Simulation summary

Compound & Symmetry & Method & Volume [Å³ per atom] \\
\hline
CsRbCl2 & P4/mmm & PET-OMAD-S (machine-learned potential) & 38.2 \\